Calculated properties

intermediate in the aqueous oxidation of the Si-H bond of Si(SiH3)(OH)2-H (a cluster model of silicon) by H2SO5, 3 further explicit waters, etchant at 1 mol/L, its parts already together, multistep oxidation; at this point: adduct / B3LYP-D4/C-PCM / Si(central)–H(leaving) bond length 1.474 angstrom
V at an Ru site in a-Ru72B28, avg. over sites / r2SCAN (remark: a learned potential made the glass) / V Bader charge 1.22 e / Bader atomic volume of V 8.7 Å³ / magnetic moment on V 0 μ_B / separation of the vanadium atom from its closest neighbor 2.25 angstrom